With rev-vdW-DF2, we obtain for Mo(cyclo-CCHCHCHCH)(CO)2(NO)(ads) on Mo(110) (remark: a ligand is bound by another atom than usual; some starts fell apart, so it may be short-lived) a shortest molybdenum-molybdenum bond from adsorbate to surface of 2.60 angstrom, a nearest surface Mo distance from adsorbate C of 2.01 angstrom, a nearest surface Mo distance from adsorbate O of 2.13 angstrom, a nearest surface Mo distance from adsorbate N of 2.03 angstrom, a largest Mo-C bond length inside the adsorbate of 2.60 angstrom and a longest C-C bond length in the adsorbate of 1.50 angstrom.